Simulation summary

Formula & Symmetry & System & Functional & Remark & Result \\
\hline
NbWB$_{2}$ (niobium tungsten boride) & Amm2, orthorhombic & - & r²SCAN & - & formation energy -0.6 eV per atom \\
Ti-Pd-Cu compound Ti$_{4}$PdCu & I422, tetragonal & - & AM05 & - & density of states within about 0.2 eV of the Fermi level 1.456 states/eV per atom \\
Ba$_{2}$YInAg$_{2}$S$_{2}$Se$_{4}$ & C2/m, monoclinic & under uniaxial strain of -0.75% in the [100] direction & HSE06 & - & computed band gap 1.4 eV \\
GdCdAsO & P4/nmm, tetragonal & - & MACE-MPA-0 (machine-learned potential) & without LO-TO splitting & highest zone-center phonon 390 cm⁻¹ \\
BaLa$_{2}$O$_{4}$ (barium lanthanum oxide) & Cmcm, orthorhombic & under uniaxial strain of -0.75% in the [100] direction & PET-MAD-S 1.6 (machine-learned potential) & - & energy relative to the unstrained cell 0.457 meV/atom; uniaxial stress, positive in tension -1.120 GPa \\
Sc-Ru-Ga-Zn compound Sc$_{3}$RuGa$_{2}$Zn$_{3}$ & P$\bar{6}$2m, hexagonal & - & PBEsol & - & volume 17 Å³ per atom \\
Ca-Rh-Ga compound Ca$_{4}$RhGa$_{3}$ & Pmm2, orthorhombic & - & PBEsol & - & formation energy -0.5 eV per atom \\
Ag-Cu-In compound AgCu$_{3}$In$_{3}$ & I4mm, tetragonal & - & r²SCAN & - & computed band gap 0.0 eV \\
GaB$_{5}$P$_{6}$ & P3m1, trigonal & +1.5% equibiaxial strain in (10$\bar{1}$0) & r²SCAN & - & volume 13 Å³ per atom \\
AuCl$_{3}$ (gold chloride) & P2$_{1}$/c, monoclinic & +2.25% equibiaxial strain in (001) & evGW0@r2SCAN & - & computed smallest direct gap 3.764 eV; median energy of the optical transitions 8.775 eV \\
ordered Hg$_{0.25}$Zn$_{0.75}$S & P$\bar{4}$3m, cubic & P$\bar{4}$2m atomic arrangement & HSE06 & - & lattice constant a 5.548 Å; density 5.104 g/cm³; mean distance to the nearest neighbour 2.384 Å \\
MgSnBi₂ & P4/mmm, tetragonal & - & LDA & - & volume 27 Å³ per atom \\
P-Ti$_{3}$AlC & - & - & rSCAN & - & density of states within about 0.2 eV of the Fermi level 0.571 states/eV per atom \\
In$_{2}$SnI$_{4}$ (indium tin iodide) & C2/m, monoclinic & - & PET-OMat-S (machine-learned potential) & - & volume 47 Å³ per atom \\
NbHfB$_{2}$ (niobium hafnium boride) & Amm2, orthorhombic & - & PBEsol & - & density of states within about 0.2 eV of the Fermi level 0.344 states/eV per atom; mean Fermi velocity 5.194 10⁵ m/s \\
Ta$_{2}$Nb$_{2}$MoP$_{5}$ (tantalum niobium molybdenum phosphide) & P$\bar{6}$m2, hexagonal & ordered P$\bar{6}$m2 structure with 0% unlike-atom pairs & PBEsol & - & formation energy -1.0 eV per atom \\